{"compound": "diffusion of the interstitial O along the Σ3 (111)[1-10] symmetric tilt grain boundary in CsCl-type RhAl", "method": "r²SCAN", "remark": "not checked against measurements", "E_segr vs the same defect in bulk RhAl (<0 = bound) [eV]": -1.27}